Calculated properties

| Compound | Symmetry | Method | Formation energy per atom [eV atom⁻¹] |
|---|---|---|---|
| Cs2HPO3 | Pnma | r2SCAN | -2.03 |
| Pt4ZrLa2Ge3 | P-4m2 | r2SCAN | -1.05 |
| La2OsAgC | P4/mmm | r2SCAN | -0.31 |
| Mn4YBaP4 | P4/mmm | r2SCAN | -0.97 |
| MnNi2Te3 | C2/m | r2SCAN | -0.27 |
| Cs3GaTe3 | C2/m | r²SCAN+rVV10 | -1.09 |
| Cs2BO3 | P63/mmc | r2SCAN | -1.98 |
| C4H5N5O4 | Pc | r²SCAN+rVV10 | -0.10 |
| Mn2CuO4 | Imma | r²SCAN+U | -1.65 |
| IrAlBa2O6 | Fm-3m | r2SCAN | -2.39 |
| Pd2CeGe2 | I4/mmm | r2SCAN | -0.84 |
| CaCd2ZnO4 | P2/m | r2SCAN | -1.78 |